Zn5Pd6Fe (space group C2/m)
functional: vdW-DF-cx
DOS within ~0.4 eV of E_F: 0.428 states/eV per atom
spin polarization near the Fermi level: -45.33 %
maximum spin magnetic moment on a single atom: 3.155 μB